DFT results

| Formula | Space group | System | Theory | Remark | Result |
|---|---|---|---|---|---|
| reaction Ru(O2CH)(g) + e⁻ → Ru(g) + O2CH⁺(g, rearranged) + 2e⁻ | - | - | r²SCAN-D4//ωB97X-D3(BJ) | not checked against measurements; an atom's spin-orbit lowering may be too small | Eth (thermochemical, 0 K) 11.29 eV |
| structure consisting of two bcc Mo(110) leads separated by 4 monolayers of bcc W(110) | - | bottom-to-top order, ≤0.4% strain, close-packed directions aligned | DFT (r2SCAN) | this method missed its lab check; an idealized interface | work of adhesion between the W and the upper Mo 6.55 J/m^2 |
| helium–palladium neutral-atom pair in isolation | - | head-on approach along the lowest potential curve found, at the stated c.m. energy | scalar-relativistic ωB97M-V | not checked against measurements | distance of closest approach at 1000 eV 0.2725 Å; distance of closest approach at 3000 eV 0.1535 Å |
| Co | No. 194 | random distribution of interstitial hydrogen, 12.0 for every 100 sites of the host lattice, starting from ferromagnetic order, stationary atoms, mean over transport directions | LDA + Kubo-Greenwood on PBEsol geometries | not checked against measurements; the extrapolation to zero broadening is over 20% unsure; functionals differ widely on it | residual resistivity ρ_↑ of the spin channel parallel to the initial magnetic moments 15 micro-ohm cm; spin-resolved residual resistivity for spin opposite to the starting magnetization 16 micro-ohm cm |
| a 4-layer stack of WS2 in AbA BaB AbA BaB stacking | - | sites lettered from the bottom, anions in capitals | r²SCAN+rVV10 | not checked against measurements | Eb per interface 22.62 meV/Å²; electrostatic potential difference (vacuum above minus vacuum below) 0.0 mV; OOP 2D polarization (positive when pointing up) 0.000 pC/m |
| an isolated pair of neutral Co and Tl atoms | - | lowest electronic state found, relative to the separate atoms | scalar-relativistic CCSD(T) | not checked against measurements | energy relative to the separated atoms at R = 0.8 Å 469.4 eV; energy relative to the separated atoms at R = 0.9 Å 289.7 eV |
| bare TiN(100) | - | reaction [C5H7O2]* + Mo(NMe2)4 → NMe2* + [C5H7O2]Mo(NMe2)3* (Mo(NMe2)4 = tetrakis(dimethylamido)molybdenum) at a full inhibitor layer of acetylacetone (enol) (bound by Hacac → C5H7O2* + ½ H2; 3.4 per nm²), 1.78 nm² cell, gas at 10 Pa | transition-state theory on rev-vdW-DF2//r²SCAN+rVV10 | not checked against measurements; a structure isn't fully relaxed; from a constrained structure, not a true saddle; its electronic state is in doubt; with estimated vibrations | common logarithm of the forward reaction rate coefficient (per second, from the adsorbed state) at 250 °C -34.7 |
| zinc-blende GeSi | - | Ca atom occupying a Ge lattice site, 1×10²⁰ cm⁻³ of off-center calcium in the -2 charge state, ordered host model, no scattering by free electrons or holes | HSE06 (partly with r²SCAN force constants) + T-matrix and Boltzmann transport | the same calculation in r2SCAN missed its lab check on dopants that give free carriers; from a small supercell, whose images affect the defect strongly; the real, disordered material conducts heat much less well | relative lowering of the 300 K lattice thermal conductivity 76 %; defect contribution to the thermal resistivity at 300 K 23 m K/kW |
| SiC | No. 186 | interstitial Al at the core of the basal 90° Shockley partial dislocation with Si core atoms, 4H polytype, Burgers vector 1/3⟨1-100⟩, line along ⟨11-20⟩, glide plane (0001), core structure: glide set, with the double-period reconstruction, one defect per 12.3 Å of line | HSE06 on r²SCAN geometries | not checked against measurements | most stable charge state at the dislocation core with the Fermi level at mid-gap 1 e; ground-state charge of the defect in bulk material away from the dislocation, EF at the middle of the band gap 3 e; +3/+1 charge-state transition energy at the dislocation core, referenced to the bulk valence band edge 1.18 eV; +1/0 charge-state transition energy at the dislocation core, referenced to the bulk valence band edge 2.20 eV; 0/-1 charge-state transition energy at the dislocation core, referenced to the bulk valence band edge 2.32 eV; ε(+3/+1) − E_VBM in the bulk 2.18 eV |
| SiH2I2 adsorbed at the (011) face of PtSi with Si termination (axis convention b < a < c) | - | - | RPBE//rev-vdW-DF2 | the same calculation in rev-vdW-DF2 missed its lab check | adsorption energy E_ads (negative = bound) 0.29 eV; formation energy w.r.t. HI(g) + SiH4(g) + H2(g) -0.94 eV |
| F/Ru(0001) with 11.9 F atoms nm⁻² adsorbed on the originally clean surface | - | 0.76 nm² supercell | r²SCAN+rVV10 | - | pre-modification mean Bader charge of surface Ru that becomes bonded to 2 added F -0.06 e; ⟨q_Bader⟩ after modification, surface Ru coordinated by 2 added F 0.42 e; mean Ru–Ru back-bond length before modification, for back bonds that stay intact, surface Ru bonded to 2 of the added F 2.656 Å; average length of the unbroken Ru–Ru back bonds after surface modification, for surface Ru atoms with 2 added F attached 2.654 Å |
| polar orthorhombic HfO2 | No. 29 | Hf vacancy, N↑ − N↓ equivalent to 0 μB at q = -2 and 1 μB at q = -3, higher-lying local minimum at q = -2 | hybrid DFT (HSE06) | one charge is never the lowest (negative U) | configuration-coordinate difference ΔQ between the q = -2 and q = -3 equilibrium geometries 7.52 amu^½ Å; largest shift in atomic position between the relaxed -2 and -3 charge states 0.79 Å |